Simulation summary

| formula | symmetry | case | method | work function [eV] |
|---|---|---|---|---|
| Ru2CuAl3(100) slab | P4/nmm, No. 129 | 6.3 Å slab | r2SCAN+SOC | 4.86 |